Calculated properties

HISS predicts that a Si vacancy near the interface of SiO2 on Si0.5Ge0.5(001) strained to Si (0.9 Å into the Si0.5Ge0.5 from interface 1, at a site bonded to 1 Ge + 2 O + 1 Si) (remark: one site in one model; shallow levels aren't counted; the defect moves or rebonds away from this site) has a stable charge state at the VBM of Si0.5Ge0.5 of 0.00 e and a stable charge state at the CBM of Si0.5Ge0.5 of -1 e.
DD-PBE0 on HSE06 geometries predicts that a hafnium–fluorine defect pair (Hf_Al–F_O) in alpha-Al2O3 (charge -1, spin 1/2, about C1 symmetry, nucleus: Al with 5 O at 1.89 to 2.05 Å, 3.05 Å from the atom with the most spin) has a ²⁷Al CQ of -10.0 MHz and a ∫(ρ↑ − ρ↓) dV over the atom's Voronoi cell of -0.009 electrons.
r2SCAN ΔSCF on r2SCAN+rVV10 geometries predicts that a surface Ga atom (bonded to 3 N, and to O of the adsorbate; level with the adsorbate-free surface's top heavy atom) beside intact adsorbed N2O on bare GaN (10-10) substrate (1.01 nm⁻² coverage) (remark: its lab check passed, but had no case like this; its calibration, in a metal, may not carry over) has a Ga 2p3/2 BE (vs. E_vac of the adsorbate-free surface, one-point calibration to experiment) of 1121.98 eV.
RPBE at r2SCAN's lattice predicts that a vacancy–nitrogen defect pair (V_Zn–N_Se) in zinc-blende ZnSe in F-43m (charge -2, C3v symmetry, local vibrational mode: the 2nd highest of 2) has a harmonic frequency calculated in the 64-atom host supercell with one k-point of 299 cm⁻¹.
DFT (r2SCAN) gives S_P-doped InAlP2 (P-4m2) at 1.56% site fraction, 3.4×10²⁰ S/cm³ (ordered alloy, neutral dopants in a periodic supercell, undoped r2SCAN lattice parameters) (remark: the same calculation in HSE06 missed its lab check) a Δm*_opt/m*_opt due to SOC (rigid-band undoped host, same electron count) of 2 %.
transition-state theory on r2SCAN+rVV10 gives a single Mn adatom on Ir(111) under 3% of biaxial compression (remark: not checked against measurements; only a scale, as the barrier is under 3 kT) a surface-diffusion hop rate per path, lowest-barrier direction, 400 °C of 1.8e+11 s⁻¹.
rev-vdW-DF2 predicts that the band of the bend of GeH bonded to B, Ge and two Si (2 modes per cell) at the reacting site after the step BH3(g) → BH2* + H* (at the two atoms of one dimer (bare Ge and bare Ge)) on bare silicon (001) surface with a 2×1 reconstruction (lateral cell size 2.4 nm²) (remark: not checked against measurements; the product may have lower forms) has an infrared intensity per cell for polarization perpendicular to the surface of 0.3 km/mol.
DFT (r2SCAN) predicts that a W atom (bonded to 2 O at 2.18 to 2.26 Å and 10 W at 2.65 to 3.21 Å; 3.6 Å from the defect's centre; in the electrode's outer plane) at F on O's site (1.8 Å into the amorphous Al2O3 from the electrode's outer plane) in a stack of W(110)/amorphous Al2O3/W(110) with an excess of 6.2 O atoms nm⁻² (remark: one small model of the interface; the stack has a lower, rebuilt form; includes a wider rearrangement of the stack; atoms move off their sites) has a ground-state Bader charge of W of 0.46 e.
HSE06 on r2SCAN geometries gives an O atom (bonded to 1 In and 2 Zn; to 2 In and 1 Zn without the defect; 2.73 Å from the defect) at interstitial H (charge -1; as a hydroxyl; nearest metals Zn at 2.5 Å, In at 2.8 Å, Zn at 2.9 Å, Zn at 3.1 Å and In at 3.1 Å) in amorphous In-Zn oxide (In:Zn = 1:2) (remark: such values missed their lab check; a learned potential made the glass; it may ionize in a larger cell; metals trap two of the electrons, and in HSE06 such forms are almost never as stable as charge +1) an oxygen-17 quadrupolar coupling C_Q of 4.54 MHz.
one-shot HSE06 on r2SCAN+rVV10 orbitals and geometries predicts that a T-phase (P42/nmc) HfO2 (101) film with 3 layers of metal ions and vacuum on both sides (Miller indices referred to a 3.6 × 3.6 × 5.2 Å cell, 4 H2O adsorbed per 45 Å² surface cell on each side) (remark: the same calculation in r2SCAN+rVV10 missed its lab check; the bare film is only metastable; it may have no barrier to the lower form; only metastable) has a binding energy per adsorbed H2O relative to the pristine film (negative for favorable binding) of -0.961 eV.
HISS predicts that interstitial H near the interface of ZrO2/SiO2 on Si(001) (0.7 Å into the amorphous SiO2 from interface 1, the upper (001) face of Si against SiO2, bonded to 2 Si at charge +1, bonded to 1 Zr at charge -1) (remark: one site in one model; its rebonding leaves an atom further out short of a bond; its depth differs with its charge; the same calculation in HSE06 missed its lab check) has an effective correlation energy U (negative for negative-U behavior), charge state 0 of -1.24 eV.
CCSD(T)//ωB97X-D3(BJ) predicts that the gas-phase dissociative ionization e⁻ + SnH3(SMe) → SnH3 + SMe⁺ (rearranged) + 2 e⁻ (remark: not checked against measurements) has a thermochemical reaction threshold ΔE(0 K) of 10.79 eV.
rev-vdW-DF2 on r2SCAN+rVV10 geometries predicts that one H2O molecule in Hf2Si2O5N2 in non-crystalline form (diffusion bottleneck in a single cell, its center 1.18 Å from the closest atom of the guest-free glass, closest contact d(H–O) = 1.79 Å) (remark: not checked against measurements; a learned potential made the glass; bonds of the glass change; for the intact gas, which may also react with the glass; the gas reacts beyond the saddle) has an overall permeation barrier along the optimal minimum-energy path (MEP) through the glass, referenced to the isolated gas species of 2.19 eV and a diffusion activation energy ED (maximum along the most favourable pathway through the glass, measured from the most stable site) of 2.87 eV.
HSE06 on r2SCAN geometries gives an O atom (bonded to 2 In and 3 Zn; to 2 In and 4 Zn without the defect; 2.59 Å from the defect) at interstitial H (charge +1; as a hydroxyl; nearest metals Zn at 2.2 Å, In at 2.5 Å, Zn at 2.5 Å, In at 2.5 Å and In at 2.6 Å) in amorphous In-Ga-Zn-O (In:Ga:Zn = 5:1:6) (remark: such values missed their lab check; a learned potential made the glass) an oxygen-17 quadrupolar coupling C_Q of 3.08 MHz.
r2SCAN+rVV10 gives the etch step (*O)2SiF2 + HF(g) + H2O(g) → (*O)SiF3 + *OH + H2O(g) (HF breaking the Si-O back bond, with H2O as the proton's relay; once the site has reacted with 1 HF) on a-SiO2 (1.4 free OH nm⁻²) (Si center, neighbors before reaction F (1.58 Å), F (1.58 Å), O (1.59 Å) and O (1.61 Å), scission of the 1.61 Å bond, 1.45 nm² cell) (remark: one patch of a glass that a learned potential made; one site of one small amorphous model; other bonds change too; the surface is metastable, as it has a lower form) a change in zero-point energy from isolated reactants to isolated products of 0.08 eV.
hybrid DFT (HSE06) predicts that an iridium interstitial defect (Ir_i) in β-Si3N4 (charge +2, spin 1/2, about Ci symmetry, nucleus: Si with 4 N at 1.71 to 1.78 Å, 2.8 Å from the atom with the most spin, mean of 2 alike) has a ∫(ρ↑ − ρ↓) dV over the atom's Voronoi cell of -0.001 electrons.
ωB97M-V/SMD//B3LYP-D4 predicts that the aqueous reaction of the HF2⁻ anion with Zn(OH)(H2O)2-OGa(OH)2(H2O) (a model cluster for oxides of In, Ga, Zn or Sn, including IGZO and ITO) that breaks the Zn-O bond (3 additional explicit waters, etchant concentration 1 mol/L, via initial coordination of the entering group to the metal) (remark: this method missed its lab check; in ωB97M-V/SMD it lies below a neighboring minimum, so is no barrier from that side; includes the metal's uptake of water; the metal may hold too few waters; forms with a further bridge, which can be much lower, were left out) has a Gibbs energy ΔG of the Zn–O bond-breaking transition state TS3 at 25 °C referenced to infinitely separated reactants of -14.0 kJ/mol.
HISS gives Y on C's site in C in Fd-3m (net spin 1 μB at charge +2 and 0 μB at charge +1) (remark: may be a broken-symmetry spin state; the spin is unsure; such values missed their lab check) a photon energy of vertical emission on electron capture at charge +2, if radiative of 5.16 eV, a vertical optical ionization energy, electron to the conduction band, initial charge state +1 of 5.85 eV, an Eem for hole capture at q = +1 (vertical, if radiative) of 0.16 eV and a vertical hole photoionization energy of the defect in charge state +2 of 0.86 eV.
PBE0-D3(BJ)/SMD//B3LYP-D4 gives aqueous-phase scission of the germanium–silicon bond in Ge(SiH3)(OH)F-SiH3 (a molecular model for SiGe) by HF (3 added explicit waters, c(etchant) = 1 mol/L, along the associative path) (remark: this method missed its lab check; the change with temperature is unreliable; ωB97M-V's barriers for Ge and SiGe are far above those from measured etch rates) a log10 of the reaction rate per bond in 1/s from the Eyring equation at 80 °C with 1 M etchant of -11.5.
HISS gives an O vacancy near the interface of amorphous SiO2 on β-Ga2O3(-201) (6.1 Å into the β-Ga2O3 from interface 1, at a site bonded to 4 Ga) (remark: one site in one model; a metastable level in HSE06; not converged with the cell's size; the same calculation in HSE06 missed its lab check) a defect transition energy (+2/+1) measured upward from the top of the β-Ga2O3 valence band of 4.60 eV.
DFT (PBEsol) gives a single Co atom adsorbed at an A-type, square-microfaceted step of Au(111) (remark: the same calculation in r2SCAN+rVV10 missed its lab check on metal adatoms) an E_ads(step foot) relative to the gas-phase atom (negative = exothermic) of -4.185 eV.
rev-vdW-DF2 predicts that Al(acac)(CH3)2 adsorbed on Cu(111) (acac: acetylacetonate) (remark: this method missed its lab check) has a chemisorption or physisorption energy (negative if bound) of -0.72 eV and an E_form using solid Al and CH4, H2O and H2 gases as references of 3.95 eV.
a mean-field microkinetic model on r2SCAN+rVV10//rev-vdW-DF2 (worse than guessing on published processes) gives thermal atomic layer deposition of Rh on Rh(100) using [RhCl(PF3)2]2 and Si2H6 (doses: 10 Pa for 2 s then 100 Pa for 10 s, with 5 s purges) (remark: this model missed its lab check; some by-products' volatility is assumed; self-limited growth, with solid Rh2Si favoured; growth that counts as self-limited may still rise with the dose) a net Rh loading per cycle at T = 400 °C of 15 atoms/nm².
rev-vdW-DF2 gives SiH3CH3 adsorbed on Si-terminated NbSi2(10-12) precovered with 3.9 N(CH3)2 per nm² (1.53 nm² cell) (remark: this method missed its lab check on clean surfaces; an adsorbed state may be short-lived) a chemisorption or physisorption energy (negative if bound) of -0.30 eV.
DFT (r2SCAN) predicts that an extra V atom in amorphous Mo2C (relaxed from the largest voids, mean over sites) (remark: not checked against measurements; a learned potential made the glass) has a dissolution energy relative to bulk V of 0.05 eV.
HSE06 on r2SCAN geometries predicts that an O atom (bonded to 1 In and 2 Zn at 1.92 to 2.06 Å) in indium zinc oxide (amorphous, 1 In per 1 Zn) (defect-free, melt-quenched sample 7) (remark: such values missed their lab check; a learned potential made the glass) has an oxygen-17 quadrupolar coupling C_Q of 3.71 MHz.
DFT (r2SCAN) gives undissociated screw dislocation with interstitial Na at its core, in SiC in F-43m (Burgers vector 1/2⟨110⟩, line along ⟨110⟩, core structure: glide set, reconstructed with a double period, one defect per 12.3 Å of line) a nearest-neighbor distance of Na in bulk, q = +1 of 1.99 angstrom and a net charge on the sodium atom from Löwdin population analysis, for the bulk defect with total charge +1 of 0.80 e.
r2SCAN+rVV10 gives SiMe3Cl adsorbed on fluorinated wurtzite ZnO(0001), with 5.6 bridging F per nm² (non-dissociative adsorption, θ = 0.92 nm⁻²) (remark: the slab has an unscreened polarization field; at best metastable, as a reacted form is lower in r2SCAN+rVV10; a bond of the surface opens) a distortion energy of the surface on adsorption of 0.17 eV, an adsorbate deformation energy of 0.08 eV, an adsorbate-surface interaction energy E_int at the adsorbed geometry of -1.27 eV and a change in nonlocal dispersion energy on adsorption of -0.38 eV.
PBEsol on HSE06 geometries predicts that an osmium dopant on a titanium site (Os_Ti) in antiferrodistortive SrTiO3 (charge -1, spin 1/2, about C4h symmetry, nucleus: O with 2 Ti at 1.94 to 1.98 Å and 2 Sr at 2.67 to 2.70 Å, 4.26 Å from the atom with the most spin, mean of 4 alike) (remark: some of the distortion may be the host's own) has an a_iso(¹⁷O) of -0.28 MHz, an anisotropic ¹⁷O hyperfine coupling constant b (A∥ = a + 2b) of -0.89 MHz, an oxygen-17 quadrupole coupling constant (QCC) of -0.52 MHz and a ∫(ρ↑ − ρ↓) dV over the atom's Voronoi cell of 0.006 electrons.
optB86b-vdW on r2SCAN geometries gives a germanium interstitial defect (Ge_i) in Ti3SiC2 in P63/mmc (remark: not checked against measurements; it pushes an atom of Si off its site) a dissolution energy of Ge, referenced to bulk Ge of 1.10 eV.
r2SCAN+rVV10//rev-vdW-DF2 predicts that the decomposition of surface-bound HCHO to surface-bound CH2 and O on Ru(0001) with 9.8 coadsorbed CO per nm² (simulation cell of 1.02 nm² in the surface plane) (remark: the same calculation in rev-vdW-DF2 missed its lab check on clean surfaces' barriers) has an activation barrier relative to the adsorbed reactant of 1.01 eV, a reverse reaction barrier with respect to separately adsorbed products of 1.84 eV and a change in apparent activation energy relative to the clean surface, both measured from the gas phase of 0.44 eV.
LAK on r2SCAN geometries gives an In atom (bonded to 6 O; 3.96 Å from the defect) at interstitial H (charge -1; as a hydroxyl; nearest metals Ga at 2.3 Å, In at 2.3 Å, In at 2.6 Å, In at 2.9 Å and Ga at 2.9 Å) in amorphous In-Ga-Zn-O (In:Ga:Zn = 3:2:1) (remark: such values missed their lab check, which had only other elements; a learned potential made the glass; it may ionize in a larger cell; metals trap two of the electrons, and in HSE06 such forms are almost never as stable as charge +1) an indium-115 quadrupolar coupling C_Q of 213 MHz.